Computed values

MACE-MPA-0 (machine-learned potential) run on ordered AgSnSi₀.₅Ge₀.₅Se₄ in C2 (remark: doubtful: the cell and its end members may not have kept one structure) finished: enthalpy of mixing ΔH_mix from the I4̄ end members AgSnSiSe₄ and AgSnGeSe₄ = 1.229 meV atom⁻¹